Computed values

| compound | system | theory | remark | Sn 3d core-level shift with respect to Sn_Hf in the 0 charge state [eV] |
|---|---|---|---|---|
| m-hafnium(IV) oxide | Y–Sn defect pair (Y_{Hf}–Sn_{Hf}), charge -1, atom: Sn with 7 O at 1.99 to 2.56 Å, part of the defect | HSE06 ΔSCF on r²SCAN geometries | such values missed their lab check, which had only other elements | -0.28 |